## adsorbate-free GaAs(111)A in its (2×2) phase, neutral Ge atom on Ga's site, 1.66 nm² supercell
r2SCAN+rVV10 results
mean length of the Ge atom's bonds to the host (in the top atomic layer): 2.56 Å
mean length of the Ge atom's bonds to the host (in the third atomic layer): 2.48 Å
mean length of the Ge atom's bonds to the host (in the fifth atomic layer): 2.48 Å